DFT results

AM05 predicts that PdPt3SiSn3Ti4 (R3m) (remark: doubtful: it includes the strain energy of another functional's geometry) has an energy of mixing from Ti4PdPt3Sn4 and Ti4PdPt3Si4 in the P-43m structure of 13.62 meV/atom.